Computed values

* MgCoAs (No. 62): r2SCAN+SOC MAE/V 0.11 MJ/m³, magnetocrystalline anisotropy energy 0.031 meV per magnetic atom
* Ta$_{2}$FeB$_{2}$ (No. 65): r2SCAN+SOC μ$_{orb}$ of Fe (spins ∥ [1 −0.29 0]) 0.105 Bohr magnetons, Fe orbital moment for magnetization along [410] 0.103 Bohr magnetons
* ZrFe$_{3}$ (No. 166): r2SCAN+SOC MAE/V -0.64 MJ/m³, magnetocrystalline anisotropy energy -0.076 meV per magnetic atom
* NaCuSe (No. 129): GW (G0W0 from r2SCAN) calculated minimum vertical gap between the valence and conduction bands 1.44 eV, calculated E$_{g}$ (with SOC) 1.39 eV, calculated smallest same-k valence-to-conduction gap with SOC 1.39 eV
* IrBiP (No. 14): r2SCAN electric field gradient V$_{zz}$ at Ir 11.5 ×10²¹ V/m², electric field gradient asymmetry η at the iridium nucleus 0.58, magnitude of the Ir quadrupole coupling constant 227 MHz, highest NQR transition frequency for Ir 120 MHz
* C16H16CdN6O8 (P-1): r2SCAN+rVV10 shifted to the HSE06 gap photon energy at which the direct absorption coefficient reaches 10 μm⁻¹ 5.13 eV
* mercuric bromide (No. 36): r2SCAN+rVV10 electric field gradient V$_{zz}$ at Hg -45.0 ×10²¹ V/m², electric field gradient asymmetry η at the mercury nucleus 0.03, magnitude of the Hg quadrupole coupling constant 421 MHz, highest NQR transition frequency for Hg 211 MHz
* NaGe$_{3}$P$_{3}$ (No. 26): r2SCAN rms vibrational amplitude of sodium along a single axis at T = 298 K 0.157 Å, rms vibrational amplitude of germanium along a single axis at T = 298 K 0.101 Å, rms vibrational amplitude of phosphorus along a single axis at T = 298 K 0.100 Å
* Na14Cd2O9 (P-3), interstitial Cd, in the growth that favours it most: r2SCAN with HSE06 band edges (remark: further charges may be stable) formation energy for E$_{F}$ in the middle of the band gap -0.02 eV
* MgCu$_{2}$ (No. 227): revPBE+D3 bulk modulus K 114 GPa [experiment: bulk modulus 88.8 GPa (single crystal, 200 K, adiabatic, from single-crystal elastic constants)]
* calcium nitride fluoride (No. 227), fluorine self-interstitial, defect formation energy minimized over growth conditions: r2SCAN with HSE06 band edges formation energy for E$_{F}$ in the middle of the band gap -0.21 eV
* KBr$_{2}$F$_{8}$ (No. 12): r2SCAN+rVV10 shifted to the HSE06 gap direct-transition absorption coefficient α(589 nm) 30 per μm
* Na2MnOsO6 (I4/m): r2SCAN+U electric field gradient V$_{zz}$ at Mn -1.69 ×10²¹ V/m²
* Mg$_{6}$IrPt$_{5}$ (No. 10): r2SCAN electric field gradient V$_{zz}$ at Ir 15.6 ×10²¹ V/m², electric field gradient asymmetry η at the iridium nucleus 0.23, magnitude of the Ir quadrupole coupling constant 307 MHz, highest NQR transition frequency for Ir 155 MHz
* Y$_{8}$Ru$_{3}$Au$_{2}$ (No. 65), 197Au Mössbauer effect: r2SCAN Au quadrupole splitting -0.68 mm/s, electric field gradient V$_{zz}$ at Au -6.19 ×10²¹ V/m², electric field gradient asymmetry η at the gold nucleus 0.50
* Ca$_{2}$NiRh$_{2}$ (No. 71): r2SCAN+SOC MAE/V 0.035 MJ/m³, magnetocrystalline anisotropy energy 0.011 meV per magnetic atom
* CrSbS4 (C2/m): r2SCAN+SOC MAE/V 0.0074 MJ/m³, magnetocrystalline anisotropy energy 0.0059 meV per magnetic atom
* Pd3PtCu2 (Cmmm): r2SCAN electric field gradient V$_{zz}$ at Pt -4.15 ×10²¹ V/m², electric field gradient asymmetry η at the platinum nucleus 0.74
* pyrophyllite dehydroxylate (Al$_{2}$Si$_{4}$O$_{11}$), aluminum-on-silicon antisite, most favourable growth environment for this defect, position 2i, (x, y, z) = (0.41, 0.14, 0.3): r2SCAN+rVV10 with HSE06 band edges (remark: further charges may be stable) formation energy for E$_{F}$ in the middle of the band gap -0.15 eV
* K3AuSn4 (Pmmn), 197Au Mössbauer spectrum: r2SCAN Au quadrupole splitting -4.30 mm/s, electric field gradient V$_{zz}$ at Au -40.3 ×10²¹ V/m², electric field gradient asymmetry η at the gold nucleus 0.20
* AuGaCl5 (C2/c), 197Au Mössbauer spectrum: r2SCAN+rVV10 Au quadrupole splitting 1.39 mm/s, electric field gradient V$_{zz}$ at Au 11.6 ×10²¹ V/m², electric field gradient asymmetry η at the gold nucleus 0.92
* LaAuIn (No. 62): r2SCAN magnitude of the Au quadrupole coupling constant 195 MHz, highest NQR transition frequency for Au 99.2 MHz
* Li3P7 (P212121): r2SCAN+SOC thermopower S (undoped, a direction, 900 K) 453 μV K⁻¹, thermopower S (undoped, b direction, 900 K) -169 μV K⁻¹
* FePd$_{6}$Pt$_{2}$ (No. 136): r2SCAN+SOC MAE/V -1.07 MJ/m³, magnetocrystalline anisotropy energy -0.89 meV per magnetic atom